Calculated properties

* diamond (Fd-3m) with Si_C defects at a concentration of 1.4×10²¹ cm⁻³ (site fraction 0.781%), neutral dopants in a periodic supercell, undoped r2SCAN lattice parameters, without SOC: TASK on r2SCAN geometries (remark: not checked against measurements) shift with doping of the lowest-lying state of the split conduction band minimum (CBM) -0.038 eV, unfolding weight of the lowest-energy CBM sublevel 61 %, doping-induced energy shift of the second level from the bottom of the split CB edge manifold 0.024 eV, fraction of conduction-band-edge spectral weight in the second lowest of the split levels 37 %
* a W vacancy near the interface of amorphous Al2O3 on monolayer WSe2, 3.2 Å into the monolayer WSe2 from interface 2, at a site bonded to 6 Se: HSE06+D3(BJ) (remark: one site in one model; a metastable level; the carrier is trapped on other atoms nearby; this method missed its lab check) ε(-1/-2) − E_VBM (monolayer WSe2) 1.03 eV, adiabatic (-1/-2) trap level below the monolayer WSe2 conduction band 0.72 eV, E(-1/-2) − EV, with EV of amorphous Al2O3 3.22 eV, E_CBM(a-Al2O3) − ε(-1/-2) 2.22 eV